Simulation summary

formula & space group & case & functional & remark & result \\
\hline
clean amorphous Al2O3 with adsorbed NH2 & - & coverage 0.90 per nm², intact & r2SCAN+rVV10 & one small patch, and a learned potential made the glass & shortest N-Al bond length between adsorbate and surface 1.89 Å; maximum adsorption-induced N–H bond length change -0.012 Å \\
α-AlF3(01-12) at its fivefold-coordinated site & - & reaction Al* + 3 F* + 2 H2O(g) → Al vacancy + AlF(OH)2(g) + 2 HF(g) at a top Al atom (originally bonded to 5 F), 1.92 nm² cell & rev-vdW-DF2//r2SCAN+rVV10 & r2SCAN+rVV10 missed its lab check on which materials etch & net reaction energy per atom removed 5.67 eV \\
palladium silicide Pd2Si & P-62m & vacancy-assisted iron migration, on Pd's site, paired with a vacancy of Pd & PBEsol on r2SCAN geometries & the same calculation in r2SCAN missed its lab check; a lower path may be missing & extrinsic diffusion activation energy (fixed vacancy concentration) 1.01 eV \\
gas-phase insertion SiH(N(CH3)2)3 + SiCl2 → CH3N(CH3)Si(N(CH3)2)(SiHCl2)N(CH3)CH3 & - & - & r2SCAN-D4//ωB97X-D3(BJ) & the same calculation in ωB97M-V missed its lab check on activation energies & Δ‡H at 298 K (singlet PES, referenced to separated reactants) 6.2 kJ/mol \\
grain-boundary diffusion of As along the Σ11 (113)[1-10] symmetric tilt boundary of fcc Rh & - & - & DFT (r2SCAN) & this method missed its lab check & ΔE for moving the solute from its most stable bulk Rh site to the segregation site (negative = downhill) -0.48 eV \\
Si(001)–SiO2 interface subjected to a biaxial compression of 1.5% & - & Si atom (bonded to 4 Si at 2.34 to 2.56 Å; 2.1 Å from the defect's centre; 6.3 Å into the Si from the interface) at a Si vacancy (charge -2; 7.7 Å into the Si from the interface) in a stack & r2SCAN ΔSCF on HSE06 geometries & atoms' shifts narrowly missed their lab check; one small model of the interface; the frozen core made Si's shifts 12% too large in test molecules & EB(Si 2p, with defect) − EB(Si 2p, same atom without defect) -0.97 eV \\
monolayer MoS2, after adsorbing 1.4 H per nm² & - & reaction H(g) → H(surface), 1.40 nm² cell & HSE06//r2SCAN+rVV10 & not checked against measurements & mean energy of reaction for building up this coverage from zero -0.93 eV \\
Si & - & substitutional iridium atom (IrSi), net spin 1 μB at charge 0 and 0 μB at charge -1 & hybrid DFT (HSE06) & such energies were too low in their lab check & vertical photoionization energy for electron emission from charge state -1 0.35 eV; vertical PL energy, valence band hole captured by the defect at q = -1 0.79 eV; Franck-Condon photoionization energy for hole release from charge 0 1.10 eV \\
gaseous As(NHMe)3⁺ & - & doublet, cation of: tris(methylamino)arsine & ωB97X-D3(BJ) & - & zero-point energy EZP 4.486 eV \\
Mo5Si3 thermal ALD with alternating MoF5 and SiH3Cl pulses, MoF5 first, on Si-terminated Mo5Si3(110) & - & doses: 10 Pa for 2 s then 100 Pa for 10 s, with 5 s purges & a mean-field microkinetic model on r2SCAN+rVV10//rev-vdW-DF2 (worse than guessing on published processes) & this model missed its lab check; growth from the precursor alone may be false; some by-products' volatility is assumed; saturation is unsure, as dense layers rebuild the surface; no growth of Mo5Si3; that may be false, as this functional puts deposition too far uphill; the amount may depend on the film's assumed reach; a gap in growth may be false, as a full layer can jam in the model & net Mo GPC at 400 °C 0.062 atoms/nm²; net Si GPC at 400 °C 0.12 atoms/nm² \\
cyclo[CCCH2CH2CCCHCH](ads) + O(ads) → cyclo[CCCH2CHCCCHCH](ads) + OH(ads) on Ir(100) & - & - & RPBE//rev-vdW-DF2 & not checked against measurements & ΔEr (each adsorbed species calculated separately) -0.03 eV \\
gaseous ZnMe(OEt) & - & name: ethoxo(methyl)zinc & binary-encounter-Bethe (BEB) theory on G0W0 levels//ωB97X-D3(BJ) & not checked against measurements & electron-impact total ionization cross section (TICS) at 10 eV 0.0400 Å²; electron-impact total ionization cross section (TICS) at 12 eV 0.509 Å²; electron-impact total ionization cross section (TICS) at 15 eV 1.70 Å²; electron-impact total ionization cross section (TICS) at 20 eV 4.49 Å²; electron-impact total ionization cross section (TICS) at 30 eV 8.73 Å²; electron-impact total ionization cross section (TICS) at 50 eV 12.5 Å² \\
normal-density amorphous SiO2 generated by bond switching & - & reaction Si-O + HCl → Si-Cl + H-O of one molecule with one Si-O bond, at one 1.64 Å bond picked for a low transition state, with the attacked Si bonded to 4 O, and the leaving O to 2 Si at an angle of 113° to the bond, at the transition state & r2SCAN+rVV10 & the glass is a bond-switching model & r(Si_attacked–O_leaving) 1.79 Å; separation between the Si under attack and the incoming molecule's Cl 2.52 Å; r(Cl_mol···H_transferred) 1.77 Å; O(leaving)–H(transferred) distance 1.06 Å \\
Si0.5Ge0.5(100)-(2×1), with one H on each dimer atom & - & etch step (*Ge)(*Si)SiF2 + HF(g) + H2O(g) → (*Ge)SiF3 + *SiH + H2O(g) (HF breaking the Si-Si back bond, with H2O as the proton's relay; once the site has reacted with 1 HF), at the Si that starts bonded to F at 1.60, F at 1.61, Si at 2.35 and Ge at 2.39 Å, whose 2.35 Å bond breaks, 1.22 nm² cell & transition-state theory on HSE06-D3(BJ)//r2SCAN+rVV10 & r2SCAN+rVV10 missed its lab check on barriers; a lower path may exist; one random arrangement of the alloy & decadic logarithm of the barrier-crossing rate constant in s⁻¹ from the adsorbed state at 25 °C -11.0; decadic logarithm of the barrier-crossing rate constant in s⁻¹ from the adsorbed state at 250 °C -1.7; decadic logarithm of the barrier-crossing rate constant in s⁻¹ from the adsorbed state at 600 °C 3.1 \\
single Sc atom on freestanding 1T-HfS2 monolayer with one S vacancy in the top S layer & - & - & HSE06+rVV10 on r2SCAN+rVV10 geometries & not checked against measurements; may not be converged & penetration barrier from above, relative to the landing site 2.48 eV; energy barrier for penetration through the sheet from below, measured from the landing site 2.62 eV \\
amorphous In-Ga-Zn-O (In:Ga:Zn = 4:2:3) & - & O atom (bonded to 2 In and 2 Ga; 3.68 Å from the defect) at an O vacancy with one H 3.5 Å away (charge -1; as H on metal; the missing O was bonded to 3 In and 1 Zn; the metals nearest to the vacant site are In at 1.9 Å, In at 2.2 Å, In at 2.2 Å, In at 2.4 Å and Zn at 2.9 Å) & HSE06 on r2SCAN geometries & such values missed their lab check; a learned potential made the glass; it may ionize in a larger cell; metals trap two of the electrons, and in HSE06 such forms are almost never as stable as charge +1 & ¹⁷O quadrupolar coupling constant C_Q 1.81 MHz \\
Al4Sb3As & P-43m & tantalum in an interstitial position (Ta_i), an ordered alloy & r2SCAN+rVV10 & - & Bader charge of the Ta atom in charge state +2 0.63 e; Bader charge of the Ta atom in charge state +1 0.32 e; Bader charge of the Ta atom in charge state 0 0.10 e \\
Ge & - & defect pair of the vacancy and fluorine in an interstitial position (Vac_Ge–F_i), at the measured lattice, charge 0, spin 1/2, about Cs symmetry, nucleus: Ge with 3 Ge at 2.46 to 2.57 Å and 1 F at 2.82 Å, 3.75 Å from the atom with the most spin, mean of 2 alike & DD-PBE0 on HSE06 geometries & sensitive to the k-mesh & Voronoi atomic spin population ρ 0.016 electrons \\
a-In-Zn-O (cation ratio In:Zn = 2:1) & - & metal atom (of those within 4 Å) whose 1s level changes most at an O vacancy (charge +2) & LAK on r2SCAN geometries & such values missed their lab check, which had only other elements; a learned potential made the glass; some sites aren't minima in HSE06; some sites include a lasting rearrangement of the glass & 24-site mean of the magnitude of C_Q = eQV_zz/h for In-115 where the atom in question is In 247 MHz; smallest absolute ¹¹⁵In quadrupole coupling constant C_Q among 24 sites where the atom is In 133 MHz; maximum magnitude of the ¹¹⁵In quadrupolar coupling constant C_Q over 24 In sites 412 MHz; 1σ scatter of absolute ¹¹⁵In C_Q values over 24 sites occupied by In 70 MHz; 5-site mean of the magnitude of C_Q = eQV_zz/h for In-115 bound to 4 O 230 MHz; 16-site mean of the magnitude of C_Q = eQV_zz/h for In-115 bound to 5 O 261 MHz \\
amorphous In-Ga-Zn-O (In:Ga:Zn = 2:3:1) & - & O atom (bonded to 2 In and 1 Ga; 3.45 Å from the defect) at an O vacancy holding one H (charge +1; as H on metal; the missing O was bonded to 2 In and 2 Ga; nearest metals Ga at 1.9 Å, Ga at 2.4 Å, In at 2.4 Å, In at 2.8 Å and In at 3.4 Å) & DFT (r2SCAN) & not checked against measurements; a learned potential made the glass; without the cell's charged background, about 0.2 eV higher per unit of positive charge; with the core hole its sign may differ & initial-state oxygen 1s core-electron binding energy minus its mean value in the film without defects -0.42 eV; initial-state O 1s core-level binding energy shift relative to the same atom in the defect-free structure -0.05 eV \\
C & Fd-3m & substitutional zinc atom (ZnC), charge -1, spin 1/2, about C3v symmetry, nucleus: C with 3 C at 1.49 to 1.51 Å and 1 Zn at 1.78 Å, 2.93 Å from the atom with the most spin, mean of 3 alike & hybrid DFT (HSE06) & - & principal ¹³C hyperfine coupling constant of smallest magnitude 0.13 MHz; middle principal component of the carbon-13 HFC tensor (ordered by magnitude) -0.40 MHz; largest-magnitude principal component of the carbon-13 HFC tensor 18.6 MHz; core spin-polarisation contribution to the ¹³C Fermi contact term -6.73 MHz \\
bare TiO2 anatase (101) & - & reaction NH3 → NH2* + H* (dissociative adsorption), 1.16 nm² cell & r2SCAN+rVV10 & - & pre-reaction HOMO level of the slab relative to E_vac -7.86 eV; slab LUMO energy relative to vacuum before the reaction step -4.97 eV; out-of-plane dipole moment change per cell from the starting surface to the transition state (outward positive) 0.27 e Å \\
the product complex of the gas-phase ligand exchange Cu(iPr-amd) + SiH(CH3)3 → CuH + Si(CH3)3(N(C(CH3)(NCH(CH3)2))(CH(CH3)2)) & - & singlet; iPr-amd: N,N'-diisopropylacetamidinate & PW6B95-D3(BJ)//ωB97X-D3(BJ) & not checked against measurements & enthalpy minus the summed enthalpies of the isolated reactants, all at 298 K -125.1 kJ/mol \\
bare Al(111) & - & surface Al atom (bonded to 6 Al, and to Cl of the adsorbate; 0.3 Å above the adsorbate-free surface's top heavy atom) beside the adsorbed product of the step TaCl5 → TaCl4* + Cl*, coverage 0.91 per nm² & r2SCAN+rVV10 & the product may have lower forms & Al-Al bond length (min) 2.82 Å; longest Al-Al bond distance 2.87 Å; Al–Cl bond length to the adsorbate 2.18 Å \\